Calculated properties

Within r²SCAN-D4//ωB97X-D3(BJ), the gas-phase dissociation AlCl3(NCMe) → AlCl2(NCMe) + Cl (NCMe: acetonitrile) (remark: not checked against measurements) is found to have a bond dissociation energy at 0 K of 5.20 eV. a single Rh adatom at an A-type step on Rh(111) with Sn in every other edge site was studied in transition-state theory on PBEsol (remark: the same calculation in r2SCAN+rVV10 missed its lab check on barriers; the added element's arrangement is assumed; the prefactor is assumed, and may be tenfold off), where its interlayer mass-transport rate per path, exchange mechanism, downward, at 25 °C equals 2.9e+09 s⁻¹, its interlayer mass-transport rate per path, exchange mechanism, downward, at 100 °C equals 1e+10 s⁻¹ and its interlayer mass-transport rate per path, exchange mechanism, downward, at 250 °C equals 4.6e+10 s⁻¹. Within LAK with a full core hole on r²SCAN geometries, an O atom (of a hydroxyl; neighbours Ga at 2.12 Å (which has 5 O), In at 2.23 Å (5 O), In at 2.25 Å (5 O); H at 0.989 Å; 0.99 Å from the defect) at interstitial H (charge +1; as a hydroxyl; nearest metals In at 2.4 Å, Ga at 2.6 Å, In at 2.7 Å, In at 2.9 Å and Ga at 3.2 Å) in amorphous In-Ga oxide (In:Ga = 3:1) (1 eV broadening, energy scale calibrated to ZnO's measured peak) (remark: not checked against measurements; a learned potential made the glass) is found to have an O K-edge absorption intensity at the top of peak 1 of 2 (as a cross section) of 1.41 Mb and an O K-edge XANES peak height (absolute cross section, 2nd of 2 peaks) of 0.91 Mb. Within r²SCAN+rVV10, the reaction Hf(NMe2)4 → HfC8H24N4(H)* (in which the surface's O-H bond parts, with what it took from the surface in brackets; Hf(NMe2)4 = tetrakis(dimethylamido)hafnium) at a full inhibitor layer of aniline (bound by aniline + OH* → C6H6N* + H2O; 4.2 per nm²), less one molecule per cell, on amorphous HfO2 surface with an OH density of 6.7 nm⁻² (1.19 nm² cell) (remark: not checked against measurements; one patch of a glass that a learned potential made) is found to have a reaction energy from the separated reactants to the adsorbed products of -1.35 eV. Within optB88-vdW//rev-vdW-DF2, CH3 on IrAl(110) with mixed Al/Ir termination (1.02 nm² cell) (remark: not checked against measurements) is found to have a mean energy of adsorption per adsorbed species at 9.8 nm⁻² (more negative = stronger binding, zero = unbound) of -1.77 eV, a mean energy of adsorption per adsorbed species at 10.8 nm⁻² (more negative = stronger binding, zero = unbound) of -1.61 eV and a mean energy of adsorption per adsorbed species at 11.7 nm⁻² (more negative = stronger binding, zero = unbound) of -1.46 eV. A Ga atom (bonded to 6 O; 3.88 Å from the defect) at interstitial H (charge -1; as H on metal; nearest metals Zn at 1.7 Å, Zn at 1.8 Å, Zn at 1.9 Å, Ga at 3.1 Å and Ga at 3.5 Å) in amorphous ternary oxide containing gallium and zinc in a mole ratio of 2 to 1 was studied in DFT (r2SCAN) (remark: such values missed their lab check; a learned potential made the glass; usually not the lowest form at this charge; includes a lasting rearrangement of the glass), where its C_Q (e²qQ/h) of ⁷¹Ga equals -22.8 MHz and its η_Q equals 0.81. the second intermediate in the aqueous cleavage of the Si-Si bond of SiH(SiH3)2-SiH3 (a cluster model of silicon) by OH⁻ (3 further explicit waters, etchant at 1 mol/L, associative path; at this point: with the bond broken and a new group on the center) was studied in ωB97M-V/SMD//B3LYP-D4, where its Wiberg index of the scissile Si–Si bond to the leaving group equals 0.03, its intrinsic atomic orbital partial charge on the central silicon atom equals 0.65 e, its leaving Si atom charge (IAO) equals -0.22 e and its new-bond Si–O Wiberg index equals 0.74. CoH(PF3)4* on Co/Si-terminated CoSi(100) with Si* preadsorbed at 15.4 nm⁻² (1.56 nm² cell) was studied in optB88-vdW//rev-vdW-DF2 (remark: the same calculation in rev-vdW-DF2 missed its lab check on clean surfaces; the layer is metastable), where its adsorbate binding energy (negative = attractive) equals -0.89 eV and its change in adsorbate binding energy from the clean surface (positive = weakened, negative = strengthened) equals 0.06 eV.